Calculated properties

| crystal | symmetry | functional | result |
|---|---|---|---|
| ordered AgGaTe1.5Se0.5 | C2 | HSE06 + spin-orbit coupling | undoped Seebeck coefficient (best conducting, 600 K) -570 μV/K; undoped Seebeck coefficient (best conducting, 900 K) -422 μV/K; undoped Seebeck coefficient (second, 600 K) -614 μV/K; undoped Seebeck coefficient (second, 900 K) -384 μV/K; undoped Seebeck coefficient (third, 600 K) -637 μV/K; undoped Seebeck coefficient (third, 900 K) -415 μV/K |
| Al1 O6 Pt1 Ta1 | P4_2nm | r2SCAN + spin-orbit coupling | undoped Seebeck coefficient (a, 900 K) -652 μV/K; undoped Seebeck coefficient (c, 900 K) -799 μV/K |